When In₃GaSb₄ in P4̄3m, no. 215 is calculated with DFT-PBE (remark: doubtful), the shear modulus (Hill average) is 14.84 GPa, the Young's modulus (Hill average) is 39.42 GPa, the highest zone-centre vibration of the computed cell is 176.4 cm⁻¹, the Poisson's ratio (Hill average) is 0.329, the Vickers hardness (empirical estimate) is 2.240 GPa and the longitudinal speed of sound in a polycrystal is 3.291 km/s. We ran PET-OMAD-S (machine-learned potential) on WMoC in P3m1, no. 156 and found that its shear modulus (Hill average) is 112.5 GPa, its Young's modulus (Hill average) is 298.1 GPa, its elastic constant C11 is 419.7 GPa, its elastic constant C12 is 186.1 GPa, its elastic constant C13 is 215.9 GPa and its elastic constant C33 is 493.1 GPa. We ran SevenNet-l3i5 (machine-learned potential) on In₃Ga₃TeSe₅ in Pm, no. 6 and found that its shear modulus (Hill average) is 19.11 GPa, its Young's modulus (Hill average) is 49.42 GPa, its highest zone-centre vibration of the computed cell is 143.8 cm⁻¹, its energy of mixing from InGaTe2 and InGaSe2 in the P2/m structure is 3.924 meV/atom, its Poisson's ratio (Hill average) is 0.293 and its longitudinal speed of sound in a polycrystal is 3.324 km/s. When Be2LaScO5 in Cc is calculated with SevenNet-l3i5 (machine-learned potential), the shear modulus (Hill average) is 52.14 GPa, the Young's modulus (Hill average) is 131.9 GPa, the highest zone-centre vibration of the computed cell is 861.8 cm⁻¹, the Poisson's ratio (Hill average) is 0.265, the longitudinal speed of sound in a polycrystal is 5.980 km/s and the transverse speed of sound in a polycrystal is 3.383 km/s. When BaCa₂PbO in P4/mmm, no. 123 is calculated with MACE-MPA-0 (machine-learned potential), the shear modulus (Hill average) is 27.51 GPa, the Young's modulus (Hill average) is 68.29 GPa and the highest zone-centre vibration of the computed cell is 229.8 cm⁻¹. We ran DFT-PBEsol on tritin tetranitride in I4̄3d, no. 220 and found that its shear modulus (Hill average) is 40.09 GPa, its Young's modulus (Hill average) is 102.4 GPa, its elastic constant C11 is 97.98 GPa, its elastic constant C12 is 65.99 GPa, its elastic constant C44 is 72.85 GPa and its Poisson's ratio (Hill average) is 0.277. Experimentally, Sn3N4 (γ, spinel, Fd-3m) has a shear modulus of 64 GPa (nanoindentation). When lanthanum iron oxide in Pm3̄m, no. 221 is calculated with DFT-r2SCAN (remark: doubtful), the shear modulus (Hill average) is 83.93 GPa, the Young's modulus (Hill average) is 212.3 GPa, the elastic constant C11 is 259.7 GPa, the elastic constant C12 is 96.09 GPa, the elastic constant C44 is 85.36 GPa and the Poisson's ratio (Hill average) is 0.265. Experiment gives LaFeO3 (Pnma) a Young's modulus of 213 GPa (ceramic). When LiGaSeS in Cm, no. 8 is calculated with PET-OMAD-S (machine-learned potential), the shear modulus (Hill average) is 15.91 GPa, the Young's modulus (Hill average) is 41.88 GPa, the highest zone-centre vibration of the computed cell is 492.3 cm⁻¹, the energy of mixing from LiGaS2 and LiGaSe2 in the R3m structure is 4.695 meV/atom, the Poisson's ratio (Hill average) is 0.316 and the longitudinal speed of sound in a polycrystal is 4.016 km/s.